First-principles data

HfO2 in No. 29, titanium-silicon pair (Ti_Hf–Si_Hf), charge +1, spin 1/2, about C1 symmetry, nucleus: O with 3 Hf at 2.00 to 2.23 Å, 2.79 Å from the atom with the most spin; r2SCAN on HSE06 geometries (remark: a lower, rearranged state exists; the electron may be partly the host's own); quadrupole coupling eQVzz/h of ¹⁷O 1.72 MHz; net spin on the atom (in its Voronoi cell) 0.043 electrons
α-Al2O3 in R-3c, Ir on Al's site, charge +2, spin 1, about C1 symmetry, nucleus: O with 1 Ir at 1.87 Å and 3 Al at 1.92 to 2.12 Å, 1.87 Å from the atom with the most spin; r2SCAN on HSE06 geometries; quadrupole coupling eQVzz/h of ¹⁷O -3.64 MHz; net spin on the atom (in its Voronoi cell) 0.255 electrons